DFT results

HISS run on orthorhombic Ba2Au2AsP (No. 38) finished: computed Eg = 0.0 eV
rVV10 run on HfSn2S5Se (P3m1) finished: ΔEf = -0.8 eV atom⁻¹